| formula | space group | case | theory | remark | result | experiment |
|---|---|---|---|---|---|---|
| Hf3TiC4 | Cmmm | - | r2SCAN | - | magnetic moment 0.0 Bohr magnetons per atom | - |
| Ho3AlC3 | Pnma | - | r2SCAN | - | mean atomic volume 15 Å³/atom | - |
| Ca3UAs4 | I4/mmm | - | HSE06 | - | calculated minimum direct energy gap 1.19 eV | - |
| Gd2HgO4 | C2/m | - | HSE06 | - | calculated minimum direct energy gap 3.91 eV; crystallographic density D_x 8.83 g cm⁻³; energy relative to competing phases -28 meV atom⁻¹ | - |
| Sr2Nb2O7 | Cmc21 | - | HSE06 | - | calculated minimum direct energy gap 4.39 eV | band gap = 3.9 eV (layered perovskite) |
| Na4Ba3P4 | Immm | - | r2SCAN+rVV10 | - | magnetic moment 0.0 Bohr magnetons per atom | - |
| Sr2MoO5 | P1 | - | HSE06 | - | heat of formation -2.6 eV per atom | - |
| BeGeAsP | Cc | - | r2SCAN | - | magnetic moment 0.0 Bohr magnetons per atom | - |
| Ag3PS4 | Pmn21 | (010) surface | r2SCAN | - | ionization energy 5.7 eV | - |
| Ca3LaCr2Ti2O12 | P1 | - | r2SCAN | - | magnetic moment 0.0 Bohr magnetons per atom | - |
| Li2NiO2 | P-3m1 | - | r2SCAN+DMFT at 600 K, paramagnetic | - | largest instantaneous local magnetic moment along one axis from DMFT 1.92 Bohr magnetons; maximum persistent local moment μ_loc (one Cartesian component, paramagnetic DMFT) 1.89 Bohr magnetons; calculated energy gap of the paramagnetic state from dynamical mean-field theory 6.2 eV | - |
| Cu3Au-type Mn3Ge | - | - | r2SCAN | - | G-modulus 67 GPa; tensile modulus 160 GPa | - |
| Ca2MoO4 | Pbca | - | r2SCAN | - | maximum altermagnetic splitting ΔE_max 0.13 eV; mean altermagnetic band splitting 0.029 eV; energy of the lowest non-altermagnetic order relative to the lowest altermagnetic order 0.0 meV per magnetic atom | - |
| Sc2Ni12P7 | P-6 | - | PBEsol+DMFT at 600 K with a fixed double counting, paramagnetic | - | band gap of the paramagnetic state from DMFT 0.0 eV; m*/m_band (DMFT) 1.26; DMFT-calculated electronic heat capacity coefficient per f.u. 28.3 mJ/(mol K²); largest instantaneous local magnetic moment along one axis from DMFT 1.01 Bohr magnetons; maximum persistent local moment μ_loc (one Cartesian component, paramagnetic DMFT) 0.10 Bohr magnetons | - |
| LiBi2Cl7 (100) | P-1 | - | r2SCAN+rVV10 | - | surface energy σ 0.1 J/m² | - |
| Ga2SiSe | I-42d | - | r2SCAN+rVV10 | - | G-modulus 38 GPa; tensile modulus 96 GPa | - |
| Mn2TiSe4 | Cm | - | r2SCAN | - | magnetic moment 0.0 Bohr magnetons per atom | - |
| Y5Ge3 | P63/mcm | (10-11) surface | r2SCAN | - | E_vac − E_F 3.1 eV | - |
| TlYS2 | R-3m | - | r2SCAN+rVV10 | - | compression modulus 53 GPa | - |
| In2Cr3O8 | C2/m | - | HSE06 | the magnetic order is undecided | maximum local moment m_max 2.43 Bohr magnetons; J_s 0.00 T; min(E_non-FM) − E_FM -20 meV per magnetic atom | - |
| NdPt2In7 | I4/mmm | (116) surface | r2SCAN+rVV10 | - | surface energy σ 1.1 J/m² | - |
| Zn3Al2Te6 | R3 | (10-11) surface | r2SCAN | - | surface energy σ 0.4 J/m² | - |
| Mn4C | Pm-3m | - | r2SCAN | - | compression modulus 103 GPa | - |
| MgB2C2 | Cmce | - | HSE06 | - | calculated band gap E_g 1.9 eV | - |